Within r²SCAN, SrHfN<sub>2</sub> (#129) is found to have an ε(0) of 23. Within GGA-PBEsol, Li<sub>9</sub>BiSb<sub>2</sub> (#71) (remark: doubtful) is found to have an ε(0) of 22. Within r²SCAN, FrRbTiCl6 (F-43m) is found to have an ε(0) of 7. Bi<sub>2</sub>O<sub>2</sub>S (#58) (at p = 4 GPa) was studied in GGA-PBEsol (remark: doubtful), where its ε(0) equals 99. BaSrI2Cl2 (R3m) was studied in r²SCAN, where its ε(0) equals 11. Within GGA-PBEsol, In<sub>6</sub>WO<sub>12</sub> (#148) is found to have an ε(0) of 40. Within r²SCAN, CuPS<sub>3</sub> (#136) (at p = 4 GPa) is found to have an ε(0) of 9. CsClF<sub>6</sub> (#148) was studied in r²SCAN+D3(BJ)-ATM, where its ε(0) equals 8. BaSr<sub>2</sub>ZnSi<sub>2</sub>O<sub>8</sub> (#164) was studied in r²SCAN, where its ε(0) equals 17. Within GGA-PBEsol, SrCa<sub>2</sub>MgO<sub>4</sub> (#65) is found to have an ε(0) of 17. Within r²SCAN, Ba<sub>2</sub>AlO<sub>3</sub>Br (#129) is found to have an ε(0) of 14. Within GGA-PBEsol, K<sub>5</sub>CuSbAs (#160) (remark: doubtful) is found to have an ε(0) of 15. Within r²SCAN, MgY<sub>2</sub>SnO<sub>6</sub> (#148) is found to have an ε(0) of 17. Within LDA, Sr<sub>2</sub>TeBr<sub>2</sub> (#166) is found to have an ε(0) of 7. Within GGA-PBEsol, Cs<sub>2</sub>SnSb<sub>2</sub> (#72) (remark: doubtful) is found to have an ε(0) of 12. LaNbO4 (P2/c) (on the lattice of LuNbO4) was studied in GGA-PBEsol, where its ε(0) equals 17. Experiment gives unstrained LaNbO4 (C2/c) a static permittivity of 19.3 (ceramic, at microwave frequency). YTiNO<sub>2</sub> (#24) was studied in r²SCAN, where its ε(0) equals 124. BAl4Sb5 (Cm) was studied in GGA-PBEsol (remark: doubtful), where its ε(0) equals 14. Within r²SCAN, SrCaMg<sub>4</sub>P<sub>2</sub>As<sub>2</sub> (#8) is found to have an ε(0) of 14. ordered Si<sub>0.25</sub>Ge<sub>0.75</sub>N (#6) was studied in r²SCAN+D3(BJ), where its ε(0) equals 9. Cs2Au2Zn2Te3Se (Cm) was studied in GGA-PBEsol, where its ε(0) equals 12. LiAsN<sub>2</sub> (#122) was studied in r²SCAN, where its ε(0) equals 9. Within r²SCAN, PbSn<sub>2</sub>ZnSe<sub>4</sub> (#8) (remark: doubtful) is found to have an ε(0) of 25. K<sub>2</sub>BaTa<sub>2</sub>O<sub>7</sub> (#139) (lattice parameters set to K<sub>2</sub>SrTa<sub>2</sub>O<sub>7</sub> values) was studied in GGA-PBEsol, where its ε(0) equals 32. SnGeSiO<sub>6</sub> (#149) ((0001) biaxial strain, ε = -4.5%) was studied in GGA-PBEsol, where its ε(0) equals 11. Within r²SCAN, MgBiS<sub>2</sub>I (#12) (remark: doubtful: differences from other cells or methods may come from unequal k-meshes, smearings or other settings) is found to have an ε(0) of 25. Ba<sub>4</sub>Tl<sub>3</sub>InSb<sub>4</sub> (#8) was studied in r²SCAN (remark: doubtful), where its ε(0) equals 17. SrCu2Se2 (I4/mmm) was studied in GGA-PBEsol (remark: doubtful), where its ε(0) equals 26. CaZrTi<sub>2</sub>O<sub>7</sub> (#5) was studied in GGA-PBEsol, where its ε(0) equals 19. LaTeO<sub>3</sub>F (#2) (uniaxially strained by +1% along [100]) was studied in GGA-PBEsol, where its ε(0) equals 9. Within r²SCAN, KCaI2Br (P1) (+1% biaxial strain in the (001) plane) is found to have an ε(0) of 6. Within GGA-PBEsol, orthorhombic BaSi2 (Pnma) (-3% uniaxial strain along [010]) (remark: doubtful) is found to have an ε(0) of 20.